Ti2AlN MAX phase, +1% (0001) biaxial strain, out-of-plane dimension fixed by r2SCAN => mean distance to the nearest neighbour 2.275 Å, shortest distance from Al to its first shell of neighbours 2.837 Å, longest distance from Al to its first shell of neighbours 3.007 Å
trigonal In2Ga2AsP3 (P3m1), same cell size and shape as In2Al2AsP3 by r2SCAN => mean distance to the nearest neighbour 2.446 Å, mean distance from the Ga site to its 4 nearest neighbours 2.434 Å
monoclinic PbTi4O9 (C2), same cell size and shape as PbGe4O9 by HSE06 => mean distance to the nearest neighbour 1.849 Å, mean distance from the Ti site to its first shell of neighbours 1.849 Å
B1 vanadium monocarbide, +3.38% [110]/[001] shear strain by PBEsol => mean distance to the nearest neighbour 2.058 Å, shortest distance from V to its first shell of neighbours 2.058 Å, longest distance from V to its first shell of neighbours 2.058 Å
Ir2GaAl (P4/mmm), on the lattice of Co2GaAl by r2SCAN => mean distance to the nearest neighbour 2.448 Å, mean distance from the Ir site to its 8 nearest neighbours 2.453 Å
GaAlN2 (I-42d), -2.25% biaxial strain in the (001) plane, other dimensions held by r2SCAN => mean distance to the nearest neighbour 1.876 Å, shortest distance from N to its first shell of neighbours 1.859 Å, longest distance from N to its first shell of neighbours 1.926 Å
trigonal InGaSeTe (P3m1), -1.5% (0001) biaxial strain, out-of-plane dimension fixed by r2SCAN+D3(BJ) => mean distance to the nearest neighbour 2.614 Å, shortest distance from Se to its first shell of neighbours 2.534 Å, longest distance from Se to its first shell of neighbours 2.634 Å
Ta2Mo3Ni (R-3m) by r2SCAN => mean distance to the nearest neighbour 2.686 Å, lattice constant a 5.060 Å, lattice constant c 12.83 Å, mean distance from Mo to its 6 nearest neighbours 2.550 Å
Ga3AlAs3Sb (R3m), +1.2% shear strain between [0001] and [1-100] by r2SCAN => mean distance to the nearest neighbour 2.474 Å, shortest distance from Sb to its first shell of neighbours 2.565 Å, longest distance from Sb to its first shell of neighbours 2.665 Å
Ta2CuAl5 (P4/mmm), on the lattice of Mo2CuAl5 by r2SCAN => mean distance to the nearest neighbour 2.656 Å, mean distance from the Ta site to its 12 nearest neighbours 2.741 Å
CsAuZnSe2 (Cmme), +2.25% shear strain between [001] and [100] by r2SCAN => mean distance to the nearest neighbour 2.715 Å, shortest distance from Cs to its first shell of neighbours 3.753 Å, longest distance from Cs to its first shell of neighbours 3.822 Å
tetragonal CGe2Si5 (I-42m), +1.5% [110]/[001] shear strain by HSE06 => mean distance to the nearest neighbour 2.103 Å, shortest distance from C to its first shell of neighbours 1.942 Å, longest distance from C to its first shell of neighbours 1.954 Å
hexagonal Zr2Se3Te (P-6m2), same cell size and shape as Nb2Se3Te by r2SCAN+rVV10 => mean distance to the nearest neighbour 2.707 Å, mean distance from the Zr site to its 6 nearest neighbours 2.708 Å
SrPdTe (F-43m), on the lattice of CaPdTe by r2SCAN => mean distance to the nearest neighbour 2.881 Å, mean distance from the Sr site to its 4 nearest neighbours 2.881 Å
monoclinic Ba2N2F (C2/c), +2% (001) biaxial strain, out-of-plane dimension fixed by r2SCAN => mean distance to the nearest neighbour 2.095 Å, shortest distance from N to its first shell of neighbours 1.285 Å, longest distance from N to its first shell of neighbours 1.285 Å
ZrGeO4 (I41/a), +4.5% biaxial strain in the (001) plane, other dimensions held by r2SCAN => mean distance to the nearest neighbour 1.884 Å, shortest distance from Ge to its first shell of neighbours 1.813 Å, longest distance from Ge to its first shell of neighbours 1.813 Å
hexagonal-diamond germanium (P63/mmc), under uniaxial strain of +2% in the [1-100] direction, other dimensions fixed by r2SCAN => mean distance to the nearest neighbour 2.467 Å, shortest distance from Ge to its first shell of neighbours 2.467 Å, longest distance from Ge to its first shell of neighbours 2.480 Å
K2NaBi (F-43m), on the lattice of K2NaSb by r2SCAN => mean distance to the nearest neighbour 3.504 Å, mean distance from the Bi site to its 8 nearest neighbours 3.504 Å
Cs3Ag3As2 (R-3m), on the lattice of Cs3Ag3P2 by r2SCAN => mean distance to the nearest neighbour 2.965 Å, mean distance from the As site to its 3 nearest neighbours 2.531 Å
TiMo2Si2C5 (R3m), +2% biaxial strain in the (0001) plane, other dimensions held by r2SCAN => mean distance to the nearest neighbour 1.962 Å, shortest distance from Ti to its first shell of neighbours 2.000 Å, longest distance from Ti to its first shell of neighbours 2.134 Å
L10 TaIr, under uniaxial strain of +1.5% in the [100] direction, other dimensions fixed by r2SCAN => mean distance to the nearest neighbour 2.806 Å, shortest distance from Ta to its first shell of neighbours 2.806 Å, longest distance from Ta to its first shell of neighbours 2.915 Å
rhombohedral Cs2Rb2CdP2 (R-3m), same cell size and shape as Cs2K2CdP2 by r2SCAN => mean distance to the nearest neighbour 3.061 Å, mean distance from the Rb site to its 9 nearest neighbours 3.741 Å
rock-salt titanium mononitride, +3.6% [001]/[110] shear strain by r2SCAN => mean distance to the nearest neighbour 2.116 Å, shortest distance from N to its first shell of neighbours 2.116 Å, longest distance from N to its first shell of neighbours 2.117 Å
tetragonal SrZn2SnSi (I4mm), same cell size and shape as SrZn2GaSi by r2SCAN => mean distance to the nearest neighbour 2.646 Å, mean distance from the Sn site to its 5 nearest neighbours 2.619 Å
rhombohedral Cd2In2O5 (R3m), same cell size and shape as Zn2In2O5 by HSE06 => mean distance to the nearest neighbour 2.062 Å, mean distance from the Cd site to its 4 nearest neighbours 2.086 Å
hexagonal TaRuCo (P63/mmc), under uniaxial strain of +3% in the [0001] direction, other dimensions fixed by r2SCAN => mean distance to the nearest neighbour 2.533 Å, shortest distance from Co to its first shell of neighbours 2.438 Å, longest distance from Co to its first shell of neighbours 2.792 Å
tetragonal NaYW2O8 (I-4), same cell size and shape as NaBiW2O8 by HSE06 => mean distance to the nearest neighbour 1.898 Å, mean distance from the Y site to its 8 nearest neighbours 2.426 Å
monoclinic PtPbS2Se (C2/m), same cell size and shape as PtGeS2Se by rVV10 => mean distance to the nearest neighbour 2.454 Å, mean distance from the Pb site to its 4 nearest neighbours 2.626 Å
tetragonal HfNb2Mo (P4/mmm), +4.5% [001]/[100] shear strain by r2SCAN => mean distance to the nearest neighbour 2.771 Å, shortest distance from Nb to its first shell of neighbours 2.704 Å, longest distance from Nb to its first shell of neighbours 3.247 Å
MoRuP (P-62m), on the lattice of ZrRuP by r2SCAN => mean distance to the nearest neighbour 2.450 Å, mean distance from the Mo site to its 15 nearest neighbours 2.988 Å
cubic strontium chloride, under uniaxial strain of -2.4% in the [110] direction, other dimensions fixed by HSE06+D3 => mean distance to the nearest neighbour 2.980 Å, shortest distance from Cl to its first shell of neighbours 2.980 Å, longest distance from Cl to its first shell of neighbours 3.010 Å
rhombohedral Hg6ZnS2Se5 (R3m), same cell size and shape as Cd6ZnS2Se5 by r2SCAN => mean distance to the nearest neighbour 2.561 Å, mean distance from the Hg site to its 4 nearest neighbours 2.614 Å